DFT results

Compound, Symmetry, Case, Functional, Remark, Result
an extra Rh atom in amorphous SrTiO3, -, "charge -1, Fermi level at mid-gap, mean over cells' lowest sites", r²SCAN+rVV10 on r²SCAN geometries, not checked against measurements; a learned potential made the glass, heat of solution relative to bulk Rh 3.13 eV; solution energy relative to a free Rh atom -2.66 eV
Hf, P6₃/mmc, Be_Hf center, RPBE on r²SCAN geometries, not checked against measurements, heat of solution of Be from bulk beryllium 0.91 eV
IrSi, Pnma, Cd_Ir center, PBEsol on r²SCAN geometries, not checked against measurements, heat of solution of cadmium (references: bulk Cd and bulk Ir) 1.78 eV
ZrN, Fm3̄m, Os_Zr center, PBEsol on r²SCAN geometries, not checked against measurements, heat of solution of osmium (references: bulk Os and bulk Zr) 6.13 eV
NbAl₃, I4/mmm, "Si_Al center, lowest-energy inequivalent site, rich limits bounded by the elemental phases or spontaneous vacancy formation, competing compounds not considered", optB86b-vdW on r²SCAN geometries, not checked against measurements, "Si impurity formation energy in the Nb-rich limit, referenced to bulk Si -0.36 eV; Si impurity formation energy in the Al-rich limit, referenced to bulk Si 0.20 eV"
MoP, P6̄m2, Ni_P center, DFT-r2SCAN, not checked against measurements, heat of solution of nickel (references: bulk Ni and bulk P) 2.70 eV
PtAl₂, Fm3̄m, Ge_Al center, DFT-r2SCAN, not checked against measurements, heat of solution of germanium (references: bulk Ge and bulk Al) 0.80 eV
Ni₂Si, Pnma, "Nb_Si center, chemical potentials bounded by the elemental phases or spontaneous vacancy formation, competing compounds not considered", DFT-r2SCAN, not checked against measurements, "Nb impurity formation energy in the Ni-rich limit, referenced to bulk Nb 0.28 eV; Nb impurity formation energy in the Si-rich limit, referenced to bulk Nb 1.86 eV"
ScAl, Pm3̄m, Pd_Sc center, RPBE on r²SCAN geometries, not checked against measurements; may not be converged with the cell's size, heat of solution of palladium (references: bulk Pd and bulk Sc) -0.57 eV
ZrC, Fm3̄m, "F at a vacancy trap on the Zr sublattice, F in a Zr vacancy surrounded by 5 Zr and 2 C, C host atoms displaced from ideal sites, vacancy creation included, F supplied by HF decomposition to H₂, removed Zr to pure Zr", r²SCAN+rVV10 on rescaled r²SCAN geometries, not checked against measurements, heat of solution without zero-point correction 5.58 eV; energy of solution corrected for zero-point vibrations using r2SCAN frequencies 5.52 eV
OsAl, Pm3̄m, "Pt_Al center, chemical potentials bounded by the elemental phases or spontaneous vacancy formation, competing compounds not considered", optB86b-vdW on r²SCAN geometries, not checked against measurements, "Pt impurity formation energy in the Os-rich limit, referenced to bulk Pt 0.97 eV; Pt impurity formation energy in the Al-rich limit, referenced to bulk Pt 1.71 eV"
Mo₂N, I4₁/amd, Pt_Mo center, PBEsol on r²SCAN geometries, "not checked against measurements; the host's order may not be its lowest; the perfect host can distort, which makes this less sure; may not be converged with the cell's size", heat of solution of platinum (references: bulk Pt and bulk Mo) 1.31 eV
Ti₂AlN, P6₃/mmc, Irᵢ center, RPBE on r²SCAN geometries, not checked against measurements, heat of solution of Ir from bulk iridium 0.75 eV
HfC, Fm3̄m, Geᵢ center, PBEsol on r²SCAN geometries, not checked against measurements; it pushes an atom of C off its site, heat of solution of Ge from bulk germanium 6.35 eV
V₂AlC, P6₃/mmc, Tiᵢ center, RPBE on r²SCAN geometries, not checked against measurements; it pushes an atom of V off its site, heat of solution of Ti from bulk titanium 3.49 eV
excess Mo atom in non-crystalline TeO₂, -, "charge state +5, E_F at midgap, averaged over the lowest-energy site of each cell", DFT-r2SCAN, not checked against measurements; a learned potential made the glass, heat of solution relative to bulk Mo -0.76 eV; solution energy relative to a free Mo atom -6.37 eV
NbSi₂, P6₂22, Ti_Nb center, PBEsol on r²SCAN geometries, not checked against measurements, heat of solution of titanium (references: bulk Ti and bulk Nb) -0.09 eV
ZrB₂, P6/mmm, "Na_Zr center, chemical potentials bounded by the elemental phases or spontaneous vacancy formation, competing compounds not considered", PBEsol on r²SCAN geometries, not checked against measurements; may not be converged with the cell's size, "Na impurity formation energy in the Zr-rich limit, referenced to bulk Na 4.60 eV; Na impurity formation energy in the B-rich limit, referenced to bulk Na 1.36 eV"
MoN, Pnma, "Heᵢ center, He(g) → He at the minimum-energy site, neighbors: 4 N, 3 Mo", RPBE on rescaled r²SCAN geometries, "not checked against measurements; the defect's cell may have distorted, which slightly raises its energy", heat of solution without zero-point correction 4.66 eV; energy of solution corrected for zero-point vibrations using r2SCAN frequencies 4.82 eV
an extra Sn atom in amorphous Si4O5N2, -, "charge 0, mean over cells' lowest sites", HSE06 on r²SCAN geometries, not checked against measurements; a learned potential made the glass, solution energy relative to a free Sn atom -1.63 eV
excess Li atom in non-crystalline Ru₈₀P₂₀, -, "initially placed in the largest voids and relaxed, averaged over sites", RPBE on r²SCAN geometries, not checked against measurements; a learned potential made the glass, "heat of solution relative to bulk Li -0.05 eV; E_sol at the saddle point of the easiest hop, referenced to bulk Li 1.12 eV"
Au, Fm3̄m, Na_Au center, RPBE on r²SCAN geometries, not checked against measurements, heat of solution of Na from bulk sodium -0.72 eV
MoC, P-6m2, interstitial Si, optB86b-vdW on r²SCAN geometries, not checked against measurements, heat of solution of Si from bulk silicon 4.60 eV
ZrSi₂, Cmcm, Cu_Zr center, PBEsol on r²SCAN geometries, not checked against measurements, heat of solution of copper (references: bulk Cu and bulk Zr) 3.72 eV
Mo₂C, Pbcn, "N at a vacancy trap on the C sublattice, N neighboring 6 Mo, incl. C vacancy formation, μ_N from NH₃ with H₂ as product, μ_C from pure C", PBEsol on rescaled r²SCAN geometries, not checked against measurements, heat of solution without zero-point correction 0.58 eV; energy of solution corrected for zero-point vibrations using r2SCAN frequencies 0.17 eV
NiSi₂, Fm3̄m, substitutional vanadium impurity at the Si site, DFT-r2SCAN, not checked against measurements, heat of solution of vanadium (references: bulk V and bulk Si) -0.04 eV
an extra Ga atom in amorphous ZrO2, -, "charge +3, Fermi level at mid-gap, mean over cells' lowest sites", DFT-r2SCAN, not checked against measurements; a learned potential made the glass, heat of solution relative to bulk Ga -1.73 eV; solution energy relative to a free Ga atom -4.56 eV
Ta2C, P-3m1, interstitial Sn, RPBE on r²SCAN geometries, not checked against measurements, heat of solution of Sn from bulk tin 8.67 eV
NbB₂, P6/mmm, Al_Nb center, optB86b-vdW on r²SCAN geometries, not checked against measurements, heat of solution of aluminum (references: bulk Al and bulk Nb) 2.29 eV
TiB₂, P6/mmm, "C at a vacancy trap on the B sublattice, C coordinated by 3 B, vacancy formation energy included, C from CH₄ releasing H₂, removed B referenced to elemental B", PBEsol on rescaled r²SCAN geometries, not checked against measurements, heat of solution without zero-point correction 2.65 eV; energy of solution corrected for zero-point vibrations using r2SCAN frequencies 2.11 eV
an extra Co atom in silicon-rich hydrogenated amorphous silicon nitride (SiN:H) with 13% H, -, "charge -1, Fermi level at mid-gap, mean over cells' lowest sites", PBEsol on r²SCAN geometries, not checked against measurements; the glass is a bond-switching model; this method may prefer other sites, heat of solution relative to bulk Co 1.06 eV; solution energy relative to a free Co atom -4.76 eV
an extra Ca atom in amorphous ZrO2, -, "charge +2, Fermi level at mid-gap, mean over cells' lowest sites", DFT-r2SCAN, not checked against measurements; a learned potential made the glass, heat of solution relative to bulk Ca -4.79 eV; solution energy relative to a free Ca atom -6.89 eV